monoclinic ordered Sc₀.₁₂₅Al₀.₈₇₅N (Cm), interstitial platinum (Ptᵢ), ordered phase of the alloy by r2SCAN meta-GGA (remark: the spin is unsure; a lower state may be missing; this charge state isn't settled) => Pt site-projected magnetic moment inside the PAW augmentation sphere, defect charge +1 0.39 μB